First-principles data

Task: estimate the r²SCAN result for an In atom (bonded to 5 O; 2.72 Å from the defect) at interstitial H (charge +1; as a hydroxyl; nearest metals In at 2.6 Å, In at 2.7 Å, Ga at 3.0 Å, Ga at 3.1 Å and Zn at 3.1 Å) in InGaZnO4 in a low-density amorphous state at 5.24 g/cm³ (remark: such values missed their lab check, which had only other elements; a learned potential made the glass).
Answer: QCC C_Q for In-115 -290 MHz and electric field gradient asymmetry parameter 0.74